According to r²SCAN, the (01-12) surface of Rh2AlGe2 (P-3m1) has a work function of 4.77 eV. According to r²SCAN, the (01-12) surface of NiCuBi2 (P-3m1) (no spin) has a work function of 4.31 eV. According to r²SCAN, the (105) tetragonal Ca2Eu2In2N surface (I4_1/amd) has a work function of 2.65 eV. At the r²SCAN level, the (10-10) hexagonal RuSb3Zr5 surface (P6_3/mcm) shows a work function of 4.31 eV. At the r²SCAN level, the (041) orthorhombic NbTe5 surface (Cmcm) shows a work function of 4.42 eV. At the r²SCAN level, the (100) orthorhombic IrO4Ru surface (Cmmm) shows a work function of 5.59 eV. According to r²SCAN, the (101) tetragonal O2PbSc2 surface (I4/mmm) has a work function of 3.91 eV. According to r²SCAN, the (112) D023 Al3Hf surface has a work function of 4.24 eV. At the r²SCAN level, the (100) surface of ZrNi2Rh (Cmcm) shows a work function of 4.06 eV. At the r²SCAN+rVV10 level, the (001) surface of RuAuSb6 (C2/m) shows a work function of 4.77 eV. According to r²SCAN+rVV10, the (211) tetragonal Hf3Si surface (P4_2/n) has a work function of 4.22 eV. At the r²SCAN level, the (130) orthorhombic AlCTa3 surface (Cmcm) shows a work function of 4.55 eV. At the r²SCAN level, the (10-17) rhombohedral Ni2PtSi4 surface (R-3m) (spin-paired calculation) shows a work function of 4.81 eV. At the r²SCAN level, the (100) orthorhombic Ni5Si3Th surface (Cmcm) (spin-paired calculation) shows a work function of 4.29 eV. According to r²SCAN, the (4-3-11) rhombohedral Lu3Pt4 surface (R-3) has a work function of 3.80 eV. At the r²SCAN level, the (021) orthorhombic Hf3N4Sc surface (Cmmm) shows a work function of 1.94 eV. According to r²SCAN, the (100) triclinic Al4W11 surface (P-1) has a work function of 4.24 eV. According to r²SCAN+rVV10, the (101) orthorhombic CuIrY surface (Imma) has a work function of 3.20 eV. At the PBEsol level, the (301) tetragonal Ge2MgTb2 surface (P4/mbm) shows a work function of 3.66 eV. According to r²SCAN, the (112) tetragonal Ga2Sc5Tl surface (I4/mcm) has a work function of 3.02 eV. At the r²SCAN+rVV10 level, the (10-14) rhombohedral C2TaU surface (R-3m) shows a work function of 2.99 eV. According to r²SCAN, the (001) tetragonal Cu4O2P4Th3 surface (I4/mmm) has a work function of 2.17 eV. According to r²SCAN+rVV10, the (11-26) rhombohedral Cu3Mg2Rh surface (R-3m) has a work function of 4.08 eV. According to r²SCAN+rVV10, the (01-12) 6R-CaSi2 surface has a work function of 3.69 eV. At the r²SCAN+rVV10 level, the (101) surface of tetragonal WSi2 (I4/mmm) shows a work function of 5.18 eV. As measured, WSi2 (I4/mmm) has a work function of 4.62 eV. According to r²SCAN, the (112) tetragonal Al2LaPd2 surface (P4/nmm) has a work function of 3.66 eV. At the r²SCAN level, the (001) triclinic Nb3Ta8W2 surface (P-1) shows a work function of 3.62 eV. According to r²SCAN, the (10-10) C2GaTi3 MAX phase surface has a work function of 3.86 eV. According to r²SCAN, the (111) surface of Co3In2O8 (C2/m) has a work function of 6.13 eV. According to r²SCAN, the (010) C49 Si2Zr surface has a work function of 4.21 eV. In experiments on Si2Zr (Cmcm), the work function is 3.9 eV. According to r²SCAN+D4, the (001) monoclinic Nb2Te surface (C2/m) has a work function of 3.99 eV. According to r²SCAN, the (211) Cr3Si-type AlNb3 surface has a work function of 3.91 eV.